Calculated properties

Task: estimate the MS-PBEl result for CSi3 (#160).
Answer: N(E) within ~0.2 eV of E_F 0.151 states/eV per atom and average v_F 6.106 10⁵ m/s

Q: What does r2SCAN give for La2TiTe (#166) (on the lattice of La2IrTe)?
A: The N(E) within ~0.2 eV of E_F is 0.805 states/eV per atom, the average v_F is 2.567 10⁵ m/s, the spin polarization ratio near the Fermi energy is 4.83 % and the maximum local spin moment is 1.515 μB.

Q: What does BEEF-vdW give for Ga5N2Sb3 (#160)?
A: The N(E) within ~0.2 eV of E_F is 0.184 states/eV per atom.

Q: What does rSCAN give for HfRu2Ga (P4/mmm)?
A: The N(E) within ~0.2 eV of E_F is 0.513 states/eV per atom and the average v_F is 4.754 10⁵ m/s.